Within GW (G0W0 from r2SCAN), HfSi$_{3}$C$_{4}$ [Amm2] (Amm2 order) is found to have an E$_{onset}$ (α = 10 μm⁻¹) of 3.322 eV, a reflectance at 589 nm of 26.44 %, a 589 nm refractive index of 3.117, an optical constant k at λ = 589 nm of 0.000, a 193 nm refractive index of 2.800 and an optical constant k at λ = 193 nm of 1.946.
Within r²SCAN, LiAlSe2 [Fdd2] is found to have an E$_{onset}$ (α = 10 μm⁻¹) of 4.447 eV, a reflectance at 589 nm of 15.68 %, a 589 nm refractive index of 2.311, an optical constant k at λ = 589 nm of 0.000, a 193 nm refractive index of 2.454 and an optical constant k at λ = 193 nm of 2.014.